DFT results

cubic cadmium peroxide [Pa-3], N_{O}, 1 out of 16 by rSCAN -> total spin magnetic moment of the cell 1 μ_B, maximum spin magnetic moment on a single atom 0.395 μ_B
Mo2VSe2Te4 [P3m1], neutral Se_{Te} (site 1 of 4), 36-atom supercell by r²SCAN (remark: doubtful: the moment doesn't fit the electron count, so bands are partly filled on this k-mesh) -> total spin magnetic moment of the cell 4.397 μ_B, maximum spin magnetic moment on a single atom 1.265 μ_B
MnPt14Pd [P4/mmm], neutral V_{Pt} (site 4 of 5), 32-atom supercell by HSE (remark: doubtful) -> total spin magnetic moment of the cell 21.47 μ_B
BaLaNO [R3m], neutral Ba-on-La antisite, 28-atom cell by GGA-PBEsol (remark: doubtful: the moment doesn't fit the electron count, so bands are partly filled on this k-mesh) -> total spin magnetic moment of the cell 0.554 μ_B, maximum spin magnetic moment on a single atom 0.079 μ_B
InAlS3, P_{S} (site 1 of 3) in a sheet, 1 out of 24 by GGA-PBEsol -> total spin magnetic moment of the cell 1 μ_B, maximum spin magnetic moment on a single atom 0.449 μ_B
InGaAl2N4 [I-42m], neutral V_{Ga}, 32-atom supercell by TASK -> total spin magnetic moment of the cell 3 μ_B, maximum spin magnetic moment on a single atom 0.523 μ_B
fergusonite lutetium orthotantalate [C2/c], Hf_{Lu}, 1 out of 4 by LDA (remark: doubtful) -> total spin magnetic moment of the cell 0.065 μ_B, maximum spin magnetic moment on a single atom 0.031 μ_B
2H-zinc monosulfide, Cr_{Zn}, 1 out of 18 by r2SCAN+rVV10 -> total spin magnetic moment of the cell 4 μ_B, maximum spin magnetic moment on a single atom 3.467 μ_B
M-type gadolinium orthotantalate, Ti_{Gd}, 1 out of 4 by Hartree-Fock -> total spin magnetic moment of the cell 22 μ_B, maximum spin magnetic moment on a single atom 6.912 μ_B
SrAuO2 [C2/m], N_{O} (4-fold site), 1 out of 12 by MS-PBEl -> total spin magnetic moment of the cell 1 μ_B, maximum spin magnetic moment on a single atom 0.481 μ_B
Li3NbO4 (trilithium niobate) [I-43m], N_{O} (next to 3 Li and 3 Nb), 1 out of 16 by r²SCAN -> total spin magnetic moment of the cell 1 μ_B, maximum spin magnetic moment on a single atom 0.514 μ_B
HfSnPtS6, Sb_{Pt} in a sheet, 1 out of 4 by GGA-PBEsol (remark: doubtful) -> total spin magnetic moment of the cell 0.500 μ_B, maximum spin magnetic moment on a single atom 0.070 μ_B
B20 cobalt monosilicide, Be_{Si}, doped with 6.25% beryllium by GGA-PBEsol (remark: doubtful: the moment doesn't fit the electron count, so bands are partly filled on this k-mesh) -> total spin magnetic moment of the cell 1.395 μ_B, maximum spin magnetic moment on a single atom 0.147 μ_B
CaF2 [Fm-3m], Nb substituting for Ca, 7.69% Nb by r²SCAN (remark: doubtful: a missing or small moment may come from starting with too little spin, or none) -> total spin magnetic moment of the cell 1 μ_B, maximum spin magnetic moment on a single atom 0.690 μ_B
delafossite LaCuO2 [R-3m], Gd_{La}, 1 out of 13 by GGA-PBEsol -> total spin magnetic moment of the cell 7 μ_B, maximum spin magnetic moment on a single atom 6.783 μ_B
CaGa4O7 [C2/c], Ti substituting for Ca, 1 in 4 by GGA-PBEsol (remark: doubtful: the moment doesn't fit the electron count, so bands are partly filled on this k-mesh) -> total spin magnetic moment of the cell 1.038 μ_B, maximum spin magnetic moment on a single atom 0.772 μ_B
1T-PtS2 [P-3m1], Fe substituting for Pt, 5.56% Fe by r2SCAN+rVV10 (remark: doubtful: the moment doesn't fit the electron count, so bands are partly filled on this k-mesh) -> total spin magnetic moment of the cell 0.955 μ_B, maximum spin magnetic moment on a single atom 1.165 μ_B
Cd7Se3Te4 [R3m], Bi_{Te} (site 2 of 4), 1 out of 12 by LDA (remark: doubtful: the moment doesn't fit the electron count, so bands are partly filled on this k-mesh) -> total spin magnetic moment of the cell 0.614 μ_B, maximum spin magnetic moment on a single atom 0.250 μ_B
K2NiF4-type calcium orthosilicate, Ta_{Ca}, 1 out of 10 by r2SCAN+D3(BJ) -> total spin magnetic moment of the cell 3 μ_B, maximum spin magnetic moment on a single atom 1.423 μ_B
β-zinc molybdenum oxide, Fe_{Zn}, 1 out of 4 by GGA-PBEsol -> total spin magnetic moment of the cell 4 μ_B, maximum spin magnetic moment on a single atom 3.404 μ_B
GaAl5N4P2 [P3m1], neutral V_{N} (site 2 of 4), 36-atom supercell by r2SCAN0 (remark: doubtful) -> total spin magnetic moment of the cell 0.333 μ_B, maximum spin magnetic moment on a single atom 0.050 μ_B
SrGa4O7 [C2/c], Hg_{Ga} (site 1 of 2), 1 out of 8 by mBEEF -> total spin magnetic moment of the cell 1 μ_B, maximum spin magnetic moment on a single atom 0.209 μ_B
Ca3SiO5 (C3S) [P6_3mc], F_{O} (site 3 of 3), 1 out of 20 by r2SCAN+D3(BJ) -> total spin magnetic moment of the cell 1 μ_B, maximum spin magnetic moment on a single atom 0.067 μ_B
ZnHfN2 [P3m1], Ge_{N} (6-fold site), 1 out of 18 by r²SCAN -> total spin magnetic moment of the cell 1 μ_B, maximum spin magnetic moment on a single atom 0.253 μ_B